Calculated properties

| Crystal | Space group | Theory | Bader volume averaged over Cd sites [Å^3] | Bader volume averaged over C sites [Å^3] | Bader volume averaged over O sites [Å^3] | Bader volume averaged over N sites [Å^3] | Bader volume averaged over H sites [Å^3] | Bader volume averaged over S sites [Å^3] |
|---|---|---|---|---|---|---|---|---|
| C$_{2}$H$_{5}$Cd$_{2}$N$_{5}$O$_{8}$S$_{2}$ | #2 | r2SCAN+rVV10 | 14.5 | 4.8 | 14.6 | 14.2 | 2.8 | 3.5 |